DFT results

DyV2O6 (P-31m) | DFT (PBEsol) | electronic density of states near the Fermi level (within about 0.2 eV) 1.263 states/eV per atom | spin polarization near EF -99.96 % | largest local spin magnetic moment μ_spin 4.784 μ_B
CuZn3Te4 (P-43m), (110)-plane biaxial strain: -1% | HSE06 hybrid DFT (remark: doubtful: the k-mesh, or the interpolation on it, may be too coarse) | electronic density of states near the Fermi level (within about 0.2 eV) 0.381 states/eV per atom
LiCu3 (Pm-3m) | WC | electronic density of states near the Fermi level (within about 0.2 eV) 0.346 states/eV per atom
Co4NiAu (P4/mmm) | DFT-LDA | electronic density of states near the Fermi level (within about 0.2 eV) 1.022 states/eV per atom | spin polarization near EF -65.13 % | largest local spin magnetic moment μ_spin 1.622 μ_B
IrIn6 (P4/mmm), (110)-plane biaxial strain: -1.5% | r2SCAN meta-GGA | electronic density of states near the Fermi level (within about 0.2 eV) 0.442 states/eV per atom | ΔE vs. the undeformed cell 0.385 meV atom⁻¹ | mean in-plane stress σ∥ (positive = tensile) -0.607 GPa
1T-TaSe2 (P-3m1), +1.6% uniaxial strain along [11-20], other dimensions held | BEEF-vdW | electronic density of states near the Fermi level (within about 0.2 eV) 0.585 states/eV per atom | average electron speed at the Fermi level 4.600 10⁵ m/s | ΔE vs. the undeformed cell 2.206 meV atom⁻¹ | σ (uniaxial, tension positive) 1.778 GPa
AgAuSn (I4mm) | r2SCAN meta-GGA | electronic density of states near the Fermi level (within about 0.2 eV) 0.281 states/eV per atom | average electron speed at the Fermi level 10.88 10⁵ m/s | ħω_p (directional average) 6.998 eV | bare in-plane plasma frequency ωp,ab 7.515 eV | Drude plasma energy ħω_p along the c axis 5.827 eV | orientation-averaged ρλ product 12.06 10⁻¹⁶ Ω m²
Ca2PtGaO6 (R-3), 4 GPa | r2SCAN-L | electronic density of states near the Fermi level (within about 0.2 eV) 0.529 states/eV per atom